Calculated properties

## •Ge≡Ge3 defect near the GeO2/Ge(001) interface, 0.9 Å into the Ge from interface 1, total charge 0, reaction: Ge-Cl + H2O → Ge-OH + HCl
HISS results
remark: one path at one site in one model; not checked against measurements
forward barrier: 1.01 eV

## model 2 of the a-HfO2/a-SiO2 interface with a nearby oxygen vacancy, 1.2 Å into the amorphous SiO2 from interface 1, total charge 0, reaction: Si-Si + H2 → Si-H + H-Si
HSE06 results
remark: one path at one site in one model; an end point may not be fully relaxed; may include a change elsewhere in the stack; not checked against measurements
forward barrier: 2.51 eV